First-principles data

According to HSE, an ordinary Ge–Ge bond carrying an added O atom near the GeO2/Ge(001) interface, with the GeO2 nitrided (in the germanium, 1.1 Å away from interface 2) (remark: one site in one model; the defect moves or rebonds away from this site; not checked against measurements) has an energy gain on capture of a free O atom (positive if bound) without change of the charge state 0 of 4.78 eV, an energy required to remove O as a free atom with E_F at the top of the Ge valence band of 4.78 eV, a binding energy E_b with respect to a free O atom (E_F at Ge mid-gap, E_b > 0 if bound) of 4.78 eV and a binding energy referenced to a single O atom in vacuum (n-type limit with E_F at the Ge CBM, positive for exothermic binding) of 4.78 eV.